Calculated properties

At the HSE06 on r2SCAN geometries level, a Zn atom (bonded to 4 O; 3.09 Å from the defect) at an O vacancy holding one H (charge +1; as H on metal; the missing O was bonded to 2 Ga and 1 Zn; nearest metals Ga at 1.8 Å, Zn at 2.0 Å, Ga at 2.7 Å, Zn at 3.1 Å and Zn at 3.6 Å) in amorphous InGaZnO4 with a low mass density of 5.24 g cm⁻³ (remark: such values missed their lab check; a learned potential made the glass) shows a ⁶⁷Zn quadrupole coupling constant (C_Q) of 40.0 MHz.